DFT results

When In3Sn [Cmmm, orthorhombic] is calculated with DFT (LDA), the DOS within ~0.2 eV of E_F is 0.429 states/eV per atom and the Fermi-surface average of v_F is 10.32 10⁵ m/s. We ran PW91 on TaSiC2 [P6_3mc, hexagonal] (pressurized to 5 GPa) and found that its DOS within ~0.2 eV of E_F is 0.339 states/eV per atom. When TaRu2Al [P4/mmm, tetragonal] ([100], [001] shear strain component = +3.6%) is calculated with DFT (LDA), the DOS within ~0.2 eV of E_F is 0.236 states/eV per atom, the Fermi-surface average of v_F is 4.984 10⁵ m/s, the total energy per atom referenced to zero strain is 6.876 meV per atom and the shearing stress is 4.286 GPa. When ordered Ta0.4Nb0.6P [C2/m, monoclinic] is calculated with DFT-PBEsol, the DOS within ~0.2 eV of E_F is 0.616 states/eV per atom. When ordered Ge0.375Si0.625 [Amm2, orthorhombic] (same cell size and shape as Pb3Si5) is calculated with DFT-PBEsol, the DOS within ~0.2 eV of E_F is 0.072 states/eV per atom. When NiAs-type manganese telluride is calculated with DFT-PBEsol (remark: doubtful), the DOS within ~0.2 eV of E_F is 0.350 states/eV per atom. When Ba3Hg3As2P [P-6, hexagonal] is calculated with PBE+SOC, the DOS within ~0.2 eV of E_F is 0.413 states/eV per atom. When Pt3CoGeSi3 [Pm, monoclinic] (pressurized to 16 GPa) is calculated with DFT-r2SCAN, the DOS within ~0.2 eV of E_F is 0.233 states/eV per atom. We ran DFT-r2SCAN on ScRe5Sn2C2 [I4/mmm, tetragonal] and found that its DOS within ~0.2 eV of E_F is 0.774 states/eV per atom. We ran SCAN on Re3B [Cmcm] (-1.5% uniaxial strain along [100]) and found that its DOS within ~0.2 eV of E_F is 0.494 states/eV per atom. When TaMoN [P4/nmm] is calculated with DFT-PBEsol, the DOS within ~0.2 eV of E_F is 0.266 states/eV per atom. When CoNiSn2 [Pmm2] (-1.2% uniaxial strain along [100]) is calculated with rVV10, the DOS within ~0.2 eV of E_F is 0.534 states/eV per atom, the Fermi-surface average of v_F is 3.274 10⁵ m/s, the spin polarisation in the vicinity of the Fermi level is -46.46 % and the largest single-site spin moment (m_max) is 0.507 μ_B.